DFT results

Task: estimate the r²SCAN+rVV10 on r²SCAN geometries result for the recoil ejection of HfF from the surface of fluorinated monoclinic HfO2(-111) at a coverage of 18.3 F nm⁻² (HfF kicked collectively along the outward normal, 3 Hf–O + 4 Hf–F bonds to the surface, Hf depth 1.78 Å below the top atom, cell area 1.31 nm², 0 K) (remark: not checked against measurements).
Answer: energy cost of removing a neutral HfF group with both fragment and surface held rigid 20.67 eV

Task: estimate the DFT (r2SCAN) result for an O atom (bonded to 1 In and 3 Zn; 3.65 Å from the defect) at interstitial H (charge -1; as H on metal; nearest metals Zn at 1.7 Å, In at 1.8 Å, Zn at 2.7 Å, Zn at 2.8 Å and Zn at 3.0 Å) in amorphous indium gallium zinc oxide with an atomic ratio of In:Ga:Zn = 2:1:3 (remark: such values missed their lab check; a learned potential made the glass; usually not the lowest form at this charge; includes a lasting rearrangement of the glass).
Answer: C_Q(¹⁷O) 1.61 MHz and quadrupole asymmetry parameter η 0.71

Task: estimate the LAK on r²SCAN geometries result for an O atom (bonded to 1 In and 2 Ga; 2.76 Å from the defect) at an O vacancy (charge 0; the missing O was bonded to 3 Ga; nearest metals Ga at 1.5 Å, Ga at 1.6 Å, Ga at 2.3 Å, In at 3.5 Å and Ga at 3.7 Å) in In-Ga-O in the amorphous phase (In:Ga at. ratio 1:5) (remark: such values missed their lab check; a learned potential made the glass).
Answer: C_Q(¹⁷O) 4.91 MHz

Q: What does DFT (r2SCAN) give for a Zn atom (bonded to 5 O; 3.72 Å from the defect) at an O vacancy holding one H (charge -1; as H on metal; the missing O was bonded to 2 In, 1 Ga and 1 Zn; nearest metals Ga at 1.6 Å, In at 2.1 Å, In at 2.2 Å, Zn at 2.9 Å and Zn at 3.0 Å) in amorphous indium gallium zinc oxide with an atomic ratio of In:Ga:Zn = 3:2:1 (remark: not checked against measurements; a learned potential made the glass; it may ionize in a larger cell; metals trap two of the electrons, and in HSE06 such forms are almost never as stable as charge +1; without the cell's charged background, about 0.2 eV higher per unit of positive charge; with the core hole its sign may differ)?
A: The ΔEB(Zn 1s, initial state) with respect to the pristine-film Zn average is -0.32 eV and the Zn 1s binding energy shift in the initial-state approximation, relative to the same atom without the defect is -0.28 eV.

Q: What does PBEsol on HSE06 geometries give for a Ga vacancy with added 2 H (charge +1; 2.1 Å into the amorphous InGaZnO4 from the interface; nearest its centre are H at 1.0 Å, H at 1.2 Å and O at 1.7 Å) in a stack of amorphous SiO2 film on amorphous InGaZnO4 (remark: atoms' shifts narrowly missed their lab check; one small model of the interface; includes a wider rearrangement of the stack; an unsure alignment; atoms move off their sites)?
A: The defect-induced O 1s BE shift without final-state effects (one atom 1.7 Å from the defect center, lower signed value of the 2 site types there) is 0.74 eV, the initial-state O 1s core-level shift (CLS) in binding energy due to the defect for a single atom at 1.7 Å from its centre (higher in value of 2 inequivalent sites there) is 0.80 eV, the O 1s ΔBE due to the defect (initial state, single atom, r = 1.8 Å from the defect centre) is 0.89 eV, the O 1s ΔBE due to the defect (initial state, single atom, r = 2.4 Å from the defect centre) is 0.27 eV, the Ga 2p ΔBE due to the defect (initial state, single atom, r = 2.6 Å from the defect centre) is 0.88 eV and the In 3d ΔBE due to the defect (initial state, single atom, r = 2.7 Å from the defect centre) is 0.58 eV.

Task: estimate the DFT (r2SCAN) result for Ca on Al's site in Ga3AlP4 [P-43m] (an ordered alloy).
Answer: Q_Bader(Ca), q = -1 1.40 e

Q: What does PBEsol on r²SCAN geometries give for interstitial Na in amorphous Ta2N (seeded in the largest open-volume sites and relaxed, site-averaged) (remark: not checked against measurements; a learned potential made the glass; the glass settled further at some sites; an estimate, as the glass settled further at some sites)?
A: The heat of solution relative to bulk Na is 1.80 eV.

Q: What does harmonic transition-state theory on rev-vdW-DF2 give for CH3OH* dissociation into CH3* and OH* on O-precovered Ru(0001) (11.8 O/nm²) (simulation cell of 1.02 nm² in the surface plane) (remark: this method missed its lab check on clean surfaces' barriers; the barrier may be too high, as the path starts above the reactants' lowest state)?
A: The log₁₀ of the forward rate constant kf (s⁻¹) at 200 °C is -9.3, the log₁₀ of the forward rate constant kf (s⁻¹) at 300 °C is -5.3, the log₁₀ of the forward rate constant kf (s⁻¹) at 400 °C is -2.5, the log10 kb (s⁻¹ per site, unit coverages) at 300 °C is -1.8 and the log10 of the probability of reaction per impinging gas molecule at 300 °C, provided the layer does not block it is -16.0.

Q: What does r²SCAN + one-dimensional multiphonon theory with HSE06 coupling give for Mo_Al in AlN (μ_tot(q = -1) = 4 μB, μ_tot(q = -2) = 5 μB) (remark: such values missed their lab check badly, and real capture can be far faster)?
A: The electron trapping cross-section at 300 K, direct multiphonon mechanism, trap charge -1 before capture is 1.9e-18 cm².

Q: What does rev-vdW-DF2//r²SCAN+rVV10 give for the reaction AsH2C(CH3)3(g) → AsHC(CH3)3* + H* (dissociative adsorption) at the two atoms of one dimer (bare As and bare As) on adsorbate-free c(4×4)β AlAs(001) (dimer at the centre of its block, simulation cell of 1.28 nm²) (remark: not checked against measurements; other bonds change too)?
A: The E_rxn (product vs. separated reactants) is 0.78 eV.

Q: What does DFT (r2SCAN) give for an O atom (neighbours In at 2.08 Å (which has 5 O), In at 2.12 Å (3 O), In at 2.15 Å (6 O); 2.79 Å from the defect) at an O vacancy (charge 0; the missing O was bonded to 3 In; nearest metals In at 1.8 Å, In at 2.0 Å, In at 2.6 Å, In at 3.5 Å and In at 3.8 Å) in amorphous In2O3 (remark: such values missed their lab check; a learned potential made the glass; the structure isn't a minimum in HSE06)?
A: The C_Q(¹⁷O) is 4.90 MHz and the quadrupole asymmetry parameter η is 0.29.

Q: What does DFT (r2SCAN) give for interstitial O near the interface of amorphous ZrO2 on amorphous Al2O3 (4.3 Å into the amorphous ZrO2 from interface 1, bonded to 1 O + 2 Zr at charge +2, bonded to 3 Zr at charge -2) (remark: one site in one model; a metastable level in HSE06; the glass itself may hold the carrier; includes a wider rearrangement of the stack; the defect moves or rebonds away from this site; its depth differs with its charge; the same calculation in HSE06 missed its lab check)?
A: The thermodynamic charge-state transition energy (+2/+1) measured from the valence band top of amorphous ZrO2 is 0.29 eV.

Q: What does r²SCAN on r²SCAN+rVV10 geometries give for a C atom (bonded to 3 H and N; the higher in binding energy of 2 such) of intact adsorbed 1,3-dimethylimidazol-2-ylidene on OH-terminated m-ZrO2(-111) (4.5 bridging OH nm⁻²) (coverage 0.75 × 10¹⁴ cm⁻²) (remark: a bond of the surface opens)?
A: The Bader charge on C in the ground state is 0.37 e, the Bader charge on C in the core-hole state, including the charge of the hole is -0.74 e and the adsorbate's uptake of Bader electrons in response to core ionisation (overstates the charge transfer) is 0.11.

Task: estimate the BEEF-vdW on rev-vdW-DF2 geometries result for an ordered monolayer of the phosphonic acid C10H6F17O3P (R-PO(OH)2 → RPO3H* + ½ H2, R = 1H,1H,2H,2H-perfluorodecyl) on bare Ta(110) substrate (molecular coverage 3.26 nm⁻², 1 per periodic cell) (remark: this kind of calculation missed its lab check; such changes were mostly too negative).
Answer: work-function modification Δϕ due to the coating -2.15 eV

Task: estimate the HSE06 on r²SCAN geometries result for an In atom (bonded to 5 O; 2.96 Å from the defect) at interstitial H (charge -1; as H on metal; nearest metals Zn at 1.7 Å, Zn at 1.8 Å, In at 3.0 Å, Ga at 3.0 Å and In at 3.2 Å) in amorphous indium gallium zinc oxide with an atomic ratio of In:Ga:Zn = 2:1:2 (remark: such values missed their lab check, which had only other elements; a learned potential made the glass; usually not the lowest form at this charge; the sign means little, as η is near 1).
Answer: nuclear quadrupole interaction constant C_Q(¹¹⁵In) 203 MHz

Task: estimate the DD-r²SCAN result for Ru_In in InP (μ_tot(q = +1) = 0 μB, μ_tot(q = 0) = 1 μB) (remark: such barriers missed their lab check, and real ones can be far lower).
Answer: Marcus barrier height for electron trapping at the defect with charge +1 0.24 eV, classical barrier for hole capture at charge state 0 (configuration-coordinate diagram) 0.79 eV and nonradiative hole capture barrier in the Marcus approximation, charge state 0 before capture 0.62 eV

Q: What does PBEsol ΔSCF on r²SCAN+rVV10 geometries give for an O atom (bonded to 2 O) of intact adsorbed O3 on adsorbate-free Cu(100) (coverage 0.99 × 10¹⁴ cm⁻²) (remark: at best metastable, as a reacted form is lower)?
A: The O 1s core-level binding energy (CLBE, Fermi-level reference, aligned to one measured peak) is 532.37 eV.

Q: What does DD-r²SCAN give for P on Si's site next to S on O's site in α-quartz SiO2 [P3221] (in its lowest form at each charge) (remark: not checked against measurements)?
A: The P_min (q = +1, EF at VBM), lowest principal value of the elastic dipole tensor Pij (P > 0 for expansion) is -2.3 eV, the middle eigenvalue of the elastic dipole tensor, charge state +1, EF at the valence band maximum (positive for lattice expansion) is 1.1 eV and the maximum eigenvalue of the elastic dipole tensor Pij for q = +1 and EF = E_VBM (positive = expansive) is 7.2 eV.

Q: What does DFT (r2SCAN) give for V_N defect in the interface region of HfO2 on GaN(0001) (depth 4.1 Å in GaN, interface 1 = Ga-polar (0001) GaN meeting HfO2, 4 Ga nearest neighbours) (remark: one site in one model; a metastable level in HSE06; the same calculation in HSE06 missed its lab check)?
A: The E(+3/+2) − EV, with EV of GaN is 0.06 eV and the E(+1/0) − EV, with EV of GaN is 2.36 eV.

Task: estimate the optB88-vdW//rev-vdW-DF2 result for CH3C(CH2)OH* on Pt(111) (remark: the same calculation in rev-vdW-DF2 missed its lab check).
Answer: adsorption energy E_ads (negative = bound) -1.51 eV and energy of formation from CH4(g), H2O(g) and H2(g) 1.80 eV

Task: estimate the HISS + transition-state theory with r²SCAN prefactors result for interstitial hydrogen in amorphous indium gallium zinc oxide (In:Ga:Zn = 1:1:2) (mean across sites) (remark: a learned potential made the glass; not checked against measurements; in r2SCAN it would probably ionise first at some sites).
Answer: order of magnitude (log10) of the per-second rate of the lowest-barrier H hop among the metals at 100 °C, charge state -1 1.7

Task: estimate the DFT-PBEsol result for the band of the symmetric Mo-S stretch of SH bonded to three Mo (one mode per cell) at the reacting site after the step H2S → SH* + H* (H2S dissociates at a bond to H) on half a monolayer of O in threefold-hollow sites on Mo(110), 2×1 (lateral cell size 1.1 nm²) (remark: the product may have lower forms).
Answer: ⟨d⟩ of the stretching bonds 2.476 Å

Q: What does r²SCAN+rVV10 give for the reaction Si-O + H2 → Si-H + H-O of one molecule with one Si-O bond in a-La2Si2O7 (at one 1.59 Å bond picked for a low transition state, with the attacked Si bonded to 4 O, and the leaving O to 1 Si and 2 La at angles of 94° and 114° to the bond, with the molecule beside it, before it reacts) (remark: a learned potential made the glass)?
A: The Bader charge on the attacked Si atom is 3.21 e, the partial charge (Bader) on the leaving O is -1.55 e, the net atomic charge of the molecule's attacking H from Bader analysis is -0.04 e and the Bader charge of the transferred hydrogen is 0.03 e.

Task: estimate the DFT (r2SCAN) result for polar Pca2₁ HfO2 containing Be on 3.12% of cation sites together with compensating O-site vacancies on 1.56% of O sites (coherent with the (111) plane of the polar phase at 0% biaxial strain, in its own most stable orientation, one SQS supercell (Hf31BeO63)) (remark: not checked against measurements).
Answer: shortest cell edge in the pseudocubic setting 5.041 Å, intermediate pseudo-cubic cell parameter 5.042 Å and longest pseudocubic lattice constant 5.254 Å